According to optB88-vdW//rev-vdW-DF2, the reaction HCOOH* → COOH* + H* on Ru(0001) precovered with 5.9 Cl per nm² (1.02 nm² cell) (remark: the same calculation in rev-vdW-DF2 missed its lab check on clean surfaces' barriers) has a reaction barrier measured from the adsorbed reactant of 0.79 eV, an activation energy of the reverse reaction from the separately adsorbed products of 0.94 eV and an ETS(covered) − ETS(clean), both relative to the gas phase of 0.37 eV.
At the harmonic transition-state theory on r2SCAN+rVV10//rev-vdW-DF2 level, CH3CHCCHCCHCH(a) → CH3CCCHCCHCH(a) + H(a) on CoSi2(110)-Co/Si (remark: the same calculation in rev-vdW-DF2 missed its lab check on barriers) shows a log10 of the forward rate constant in s⁻¹ at 200 °C of 1.7, a log10 of the forward rate constant in s⁻¹ at 300 °C of 3.6, a log10 of the forward rate constant in s⁻¹ at 400 °C of 5.0 and a log10 of the reverse rate constant in s⁻¹ at 300 °C, per site at unit coverages of 8.3.
At the RPBE//rev-vdW-DF2 level, the decomposition of AlH(CH3)2* to AlH(CH3)* + CH3* on I-covered Al/Sc-terminated Al3Sc(111) at 5.2 I/nm² (1.16 nm² of surface per periodic cell) (remark: only an estimate, as no saddle converged; it binds differently on the clean surface) shows an ETS(covered) − ETS(clean), both relative to the gas phase of 1.31 eV.
At the PBEsol level, O-deficient, Sc-doped monoclinic Hf0.75Zr0.25O2 (P21/c), 6.25% of cation sites holding Sc and 1.56% of O sites empty for charge neutrality (stress-free, Hf23Zr7Sc2O63 SQS supercell, one configuration) (remark: not checked against measurements) shows a calculated electronic band gap (counting any defect levels) of 3.57 eV.
At the TASK on r2SCAN geometries level, Be-doped InAlP2 (P-4m2, 3.12% of In sites substituted, 3.4×10²⁰ cm⁻³) (ordered alloy, periodically repeated neutral dopants, lattice constants fixed at the undoped r2SCAN values, no SOC) (remark: the same calculation in HSE06 missed its lab check; the band edge that is followed isn't the host's outermost in this method) shows a calculated change in Eg with doping (host-like valence edge to host-like conduction edge) of 0.001 eV.
According to HSE06, antimony incorporated on the cadmium sublattice in zinc-blende cadmium telluride (No. 216) (net spin moment: 0 μB for charge +1, 1 μB for charge 0) (remark: one vibration describes it poorly; from an extrapolated curve; such values missed their lab check) has a Huang–Rhys factor for lattice relaxation after the charge-state change +1 → 0, evaluated in charge state 0 of 110.
At the ωB97M-V/SMD//B3LYP-D4 with 12 explicit outer waters level, the reaction [MoO2(C2O4)(OH)(H2O)]⁻ + C2H2O4 ⇌ [MoO2(C2H2O4)(C2O4)(OH)]⁻ + H2O in aqueous solution (ligand, in any protonation state: oxalate) (remark: not checked against measurements, and ωB97M-V/SMD's mean absolute error on binding constants is 2.5 log units) shows a decimal logarithm of the equilibrium constant K at 25 °C of -1.7 and a standard Gibbs energy of reaction (ΔrG°) at 25 °C of 9.7 kJ mol⁻¹.
According to LDA, a bilayer of GaSe-type Ga2SeTe (Te-Ga-Ga-Se from the bottom) on SnSe2 sliding from AbC AccA to AbC BaaB stacking (bottom-up stacking notation, uppercase anions, strained into a commensurate 1×1 cell) (remark: not checked against measurements; rough, as the gap is nearly or fully closed) has a change in the electrostatic potential step (top vacuum minus bottom vacuum) of -21.6 mV, a switchable 2D polarization (half the absolute change in out-of-plane dipole moment per unit area) of 0.096 pC/m, a sliding energy barrier per cell from AbC AccA stacking of 34.46 meV per unit cell, a sliding barrier per area out of AbC AccA stacking of 2.729 meV/Å^2, a ΔE_slide out of AbC BaaB stacking of 11.64 meV per unit cell and a max. interlayer shear stress leaving AbC AccA stacking of 519 MPa.
At the r2SCAN level, rhodium (Rh) (No. 225) (relaxed [111] tensile loading at a fixed hydrostatic pressure of 4 GPa, with the pressurized crystal as the stress and strain reference) (remark: run without spin, though a magnetic state lies lower at the highest stress; past the first instability in r2SCAN) shows a true axial stress σt under 25% tensile strain of 42.6 GPa and a true axial stress σt under 27.5% tensile strain of 41.5 GPa.
At the r2SCAN on HSE06 geometries level, copper incorporated on the lanthanum sublattice in A-lanthanum oxide (charge -1, spin 1/2, about Cs symmetry, nucleus: Cu with 4 O at 1.93 to 2.12 Å and 2 La at 3.20 Å, part of the defect and with the most spin) shows an integrated spin magnetization in the atom's Voronoi volume of 0.588 electrons.
According to rev-vdW-DF2 on r2SCAN+rVV10 geometries, the reaction Si-O + HF → Si-F + H-O of one molecule with one Si-O bond in a-CaMgSi2O6 (one representative site: d(Si–O) = 1.67 Å, attacked Si neighbors 4 O, leaving O neighbors 2 Si + 1 Ca, ∠Si–O–X = 88°, 111° from this bond) (remark: not checked against measurements; a learned potential made the glass; other bonds change too; the search is unsure in glasses with a metal) has an encounter complex energy relative to the infinitely separated molecule and glass of -0.51 eV.
At the transition-state theory with Eckart tunneling on ωB97M-V//ωB97X-D3(BJ) level, Al(C2H5)F2 + HF → AlF3 + C2H6 (gas-phase protonolysis) (remark: this method missed its lab check on rates; overstated, as the saddle lies below the reactants) shows a common logarithm of the high-pressure limiting rate coefficient in cm³ molecule⁻¹ s⁻¹ at 100 °C of -10.7, a common logarithm of the high-pressure limiting rate coefficient in cm³ molecule⁻¹ s⁻¹ at 200 °C of -11.2, a common logarithm of the high-pressure limiting rate coefficient in cm³ molecule⁻¹ s⁻¹ at 300 °C of -11.5 and a common logarithm of the high-pressure limiting rate coefficient in cm³ molecule⁻¹ s⁻¹ at 400 °C of -11.7.
According to r2SCAN+rVV10, a gain peak (mostly the O-H stretch of weakly hydrogen-bonded OH bonded to two Zr) in the infrared difference spectrum (after less before, reacting groups only, field normal to the surface, 20 cm-1 line width) of the step O-H* + MoO2Cl2 → O-MoO2Cl* + HCl on hydroxylated monoclinic ZrO2(001) slab carrying 7.5 bridging OH groups per square nanometer (cell covering 1.1 square nanometres) (remark: such values missed their lab check in r2SCAN+rVV10; the product may have lower forms) has a harmonic frequency of 3709 cm^-1.
According to r2SCAN ΔSCF on HSE06+D3(BJ) geometries, an O atom (bonded to 3 Hf at 1.98 to 2.18 Å; 5.1 Å from the defect's centre; 3.3 Å into the amorphous HfO2 from the interface) at a Se vacancy with added 2 F (charge -1; spin moment 1 μB; 1.3 Å into the monolayer WSe2 from the interface) in a stack of amorphous HfO2 film on a monolayer of WSe2 (remark: atoms' shifts narrowly missed their lab check; one small model of the interface; the mean of any spin-split line) has an O 1s chemical shift from the average binding energy in the bulk-like region of the amorphous HfO2 in the absence of the defect of -0.11 eV.
At the r2SCAN molecular dynamics level, the recoil ejection of S from the surface of initially adsorbate-free Mo(100) slab with S added at an areal density of 15.2 nm⁻² (T = 0 K, cell area A = 0.79 nm², outward recoil ⊥ surface, outermost S bound to 3 substrate Mo atoms) (remark: not checked against measurements) shows an estimated outward kinetic energy of the ejected S atom after a recoil of 6.365 eV of 0.13 eV and an estimated outward kinetic energy of the ejected S atom after a recoil of 8.638 eV of 2.54 eV.
At the r2SCAN+rVV10 level, an O-terminated RuO2(100) / ZrO2 (001) (monoclinic, space group P21/c) / O-terminated RuO2(100) capacitor with shorted electrodes (8 cation planes thick, clamped to the polar phase's lattice, twofold axis a along the polar phase's long axis, rutile RuO2 strained to fit the film, abrupt single-domain model) (remark: not checked against measurements; an electrode reconstructed) shows a magnitude of the out-of-plane electric field in the film of 0.0 MV/cm.